Computed values

Sn3Ac (Pm-3m) by r2SCAN meta-GGA -> magnetic moment per atom 0.00 Bohr magnetons per atom